HSE06 on r²SCAN+rVV10 geometries gives Ce_Hf at the 180° domain wall on (100) in polar orthorhombic HfO2 (space group Pca2_1) (reversed tetragonal distortion with in-register polar layers, q = 0, site (0, 0, 0) of the nonpolar parent cell, 51 Å² of wall per defect, wall motion via oxygen crossing the cation plane) (remark: not checked against measurements) a domain-wall step barrier through the defect, easier direction of 0.017 eV, a barrier to the wall stepping through the defect in the less favourable direction of 0.274 eV, a maximum cumulative energy rise as the domain wall passes the defect, easier direction of 0.364 eV, a highest overall energy barrier for domain-wall motion past the defect in the harder direction of 0.413 eV and a domain-wall motion barrier without the defect, for the same wall area of 0.097 eV. r²SCAN+rVV10 on r²SCAN geometries gives brittle cleavage along a (0001) sheet of Ag solutes occupying Ru lattice sites in Ru (space group P6_3/mmc) (3.95 Ag atoms/nm² (1 per 4 primitive surface cells), charge-neutral supercell, cleaved between atomic layers 2.13 Å apart) (remark: the same calculation in r2SCAN missed its lab check) a change in relaxed ideal work of fracture per Ag atom (energy at the new surface minus that in the bulk, negative if embrittling) of -1.76 eV and a relative change in relaxed work of separation with respect to the pure crystal of -17.1 %. RPBE on r²SCAN geometries predicts that a Pd dopant on a B site in NbB2 (space group P6/mmm) (remark: not checked against measurements) has a heat of solution of palladium (references: bulk Pd and bulk B) of 2.32 eV. DFT (r2SCAN) predicts that an O atom (bonded to 3 In and 1 Zn; 3.20 Å from the defect) at an O vacancy holding two H (charge 0; as two H on metals; the missing O was bonded to 4 In; nearest metals In at 1.7 Å, In at 2.4 Å, In at 2.4 Å, In at 2.8 Å and Zn at 3.7 Å) in In-Zn-O in the amorphous phase (In:Zn at. ratio 2:1) (remark: not checked against measurements; a learned potential made the glass; includes a lasting rearrangement of the glass; with the core hole its sign may differ) has an initial-state ΔBE(O 1s) vs. the O mean in the defect-free film of -0.14 eV and a ΔEB(O 1s, initial state) with respect to the same site in the defect-free cell of 0.09 eV. r²SCAN+rVV10 predicts that the reaction O-AlH2(NMe3)* + H2O → O-AlH(OH)(NMe3)* + H2 (co-reactant's ligand exchange; following O-H* + AlH3(NMe3) → O-AlH2(NMe3)* + H2; the grafted Al is bonded to one O of the surface) on α-cristobalite SiO2(101) with a single-silanol density of 4.9 nm⁻² (lateral cell size 1.63 nm²) has a top of the slab's occupied states referenced to vacuum after the step once any gaseous product has left of -7.21 eV, a lowest unoccupied energy level of the product slab with respect to vacuum, without any gaseous by-product of -0.96 eV and a change in outward dipole moment per cell from the pre-reaction to the post-reaction surface (any gaseous product removed) of 0.01 e Å. DFT (r2SCAN) gives a Ga atom (bonded to 5 O; to 4 O without the defect; 2.62 Å from the defect) at interstitial H (charge -1; as a hydroxyl; nearest metals In at 2.6 Å, Ga at 2.6 Å, In at 2.7 Å, Ga at 2.8 Å and In at 2.8 Å) in a-InGaZnO (In:Ga:Zn = 2:3:1) (remark: not checked against measurements; a learned potential made the glass; metals trap two of the electrons, and in HSE06 such forms are almost never as stable as charge +1; includes a lasting rearrangement of the glass; without the cell's charged background, about 0.2 eV higher per unit of positive charge; with the core hole its sign may differ) an initial-state ΔBE(Ga 1s) vs. the Ga mean in the defect-free film of -0.41 eV and a ΔEB(Ga 1s, initial state) with respect to the same site in the defect-free cell of -0.76 eV. r²SCAN+rVV10 gives the reaction Ga(C2H5)3(g) → Ga(C2H5)2* + C2H5* (dissociative adsorption; Ga(C2H5)2 goes to the As atom and C2H5 to the Al atom) at two bonded surface atoms (bare Al and bare As) on clean AlAs (110) (lateral cell area of 1.36 nm²) (remark: this method missed its lab check on barriers; a lower path may exist) a ΔE‡ (from the adsorbed state) of 0.23 eV, a saddle-point energy relative to the separated reactants of -1.34 eV, a reverse barrier of 0.56 eV and a maximum uphill energy along the reaction pathway, from any state to any later one of 0.23 eV. hybrid DFT (HSE06) gives a Ni dopant on an Al site in wurtzite AlN (space group P6_3mc) (charge -1, spin 1, about Cs symmetry, nucleus: Al with 4 N at 1.85 to 1.92 Å, 3.06 Å from the atom with the most spin) (remark: the isotropic part lacks core polarization) a ²⁷Al Fermi contact coupling A_iso of -1.89 MHz and a ²⁷Al anisotropic hyperfine constant b (A∥ = a + 2b) of 0.56 MHz. HSE06 on r²SCAN geometries predicts that Nb_Ti-doped cubic SrTiO3 (Pm-3m) at 12.5% Ti-site occupancy (2.1×10^21 cm^-3) (non-SOC calculation, ordered array of neutral impurities, host at its undoped r2SCAN lattice constants) (remark: this method missed its lab check; forms that distort the whole host were lower) has an optical effective mass m*_opt from rigidly filling the undoped host's conduction band with as many electrons of 0.729 mₑ and an unscreened plasma energy of the undoped host in the rigid-band approximation at the same electron concentration of 1.99 eV. r²SCAN+rVV10 gives a bilayer of PtSSe (S-Pt-Se from the bottom) on HfS2 in AbC AcB stacking (sites lettered from the bottom, anions in capitals, strained to a common lattice) (remark: not checked against measurements) a vertical separation between the closest atomic planes of neighboring layers of 3.008 Å, an electrostatic potential difference (vacuum above minus vacuum below) of 662.7 mV, a rigid-layer shear (C) mode frequency of 15.5 cm-1, a layer-breathing phonon frequency with the layers treated as rigid of 30.1 cm-1 and an areal density of electrons transferred from the bottom to the top layer of 1.98 ×10¹² cm⁻². DFT (r2SCAN) predicts that C on Si's site near the interface of nitrided SiO2 on the polar faces of 4H-SiC (3.9 Å into the 4H-SiC from interface 2, the C face, (000-1), of 4H-SiC against nitrided SiO2, at a site bonded to 4 C, Fermi level at the VBM of 4H-SiC, against graphite and Si) (remark: one site in one model; not checked against measurements) has a formation energy (q = +1) of 4.49 eV, a formation energy (q = 0) of 4.05 eV, a formation energy (q = -1) of 7.15 eV and a formation energy (q = -2) of 9.79 eV. rev-vdW-DF2//r²SCAN+rVV10 predicts that the etch reaction Ni(s) + 2 HCl(g) + CO(g) → NiCl2(CO)(g) + H2(g) of bulk Ni (space group Fm-3m) (remark: not checked against measurements; another spin state is close in energy) has an overall reaction energy per atom removed of 0.57 eV.